extra Cd atom in OSG (SiCOH) in which one quarter of the bridges are CH2, Fermi level at mid-gap
functional: DD-PBE0 on r2SCAN geometries
remark: not checked against measurements; the glass is a bond-switching model; no lower charge was tried
minimum-energy charge state q: 0.00 e

interstitial Sb in porous organosilicate glass (SiCOH) (methyl:Si ratio 2:3), Fermi level at mid-gap
functional: r2SCAN+rVV10 on r2SCAN geometries
remark: not checked against measurements; the glass is a bond-switching model
minimum-energy charge state q: 0.00 e